First-principles data

Q: What does r2SCAN+rVV10 give for H2 adsorbed on a full inhibitor layer of (dimethylamino)trimethylsilane (bound by SiMe3(NMe2) + H* → SiC3H9* + C2H7N; 0.7 per nm²) on methylated amorphous SiO2 (a model of SiOCH), with 2.8 Si-CH3 and 1.4 OH per nm² (1.45 nm² cell) (remark: one patch of a glass that a learned potential made; the slab may have a lower form)?
A: The shortest H–H distance between the molecule and the surface is 2.80 angstrom and the total Bader charge of the adsorbed molecule is 0.00 e.

Q: What does r2SCAN+rVV10 give for bis(ethylcyclopentadienyl)ruthenium adsorbed on a full inhibitor layer of 3-hexyne (bound by hexyne + H* → C6H11*; 2.5 per nm²), less one molecule per cell, on amorphous HfO2 with 6.7 OH per nm² (1.19 nm² cell) (remark: crowded by its periodic images; one patch of a glass that a learned potential made)?
A: The shortest H–H distance between the molecule and the surface is 1.91 angstrom, the precursor Ru height above the top non-hydrogen atom of the undisturbed layer is -0.9 angstrom and the total Bader charge of the adsorbed molecule is 0.03 e.